First-principles data

Crystal  Space group  System  Method  Remark  Result
PdAu$_6$Al  I4/mmm  -  r²SCAN  -  volume 17 Å³/atom
Ga$_5$P$_3$As$_2$  C2  -2% biaxial strain in the (010) plane  GGA-PBEsol  -  m$_e$* 0.30 m0
BeAs$_2$  C2/c  -1.6% biaxial strain in the (001) plane  HSE  -  maximum distance from As to its first-shell neighbors 2.416 angstrom; (001) out-of-plane strain 1.105 %
InGa$_3$N$_3$Sb  Cm  -  GGA-PBEsol  -  electronic DOS in a window of about ±0.2 eV centered on the Fermi energy 0.176 states/eV per atom
TiPt$_2$CoGe$_2$  P-6m2  -  r²SCAN  doubtful  formation enthalpy -0.2 eV/atom
Hg$_3$Zn$_5$S$_6$Te$_2$  P3m1  -1% uniaxial strain along [0001]  revPBE0  -  volume 25 Å³/atom
Ca$_4$AuO$_5$  I4/m  -  MACE-MPA-0 (machine-learned potential)  without LO-TO splitting  ω$_{max}$(Γ) 371 cm-1
La3NdTe4Cl4  Pmm2  -  PET-OMat-S (machine-learned potential)  -  energy difference ΔE with respect to the I4mm ordered configuration -0.587 meV per atom